Computed values

Formula	Symmetry	Functional	Shortest In–Br bond length [Å]	Shortest Tl–Br bond length [Å]	Shortest K–Br bond length [Å]
InTlK2Br6	R3	r²SCAN+rVV10	2.68	3.14	3.24